DFT results

With r2SCAN meta-GGA, we obtain for Ca$_{2}$Ni$_{16}$Ga (R3m) a ρ × λ (worst axis) of 18.4 ×10⁻¹⁶ Ω m² and a current spin polarization of 67 %.